formula; space group; method; remark; energy of mixing from LiS and LiTe in the P-1 structure [meV/atom]
ordered LiTe₀.₅S₀.₅; Cm, no. 8; rev-vdW-DF2; doubtful: the cell and its end members may not have kept one structure; 39.05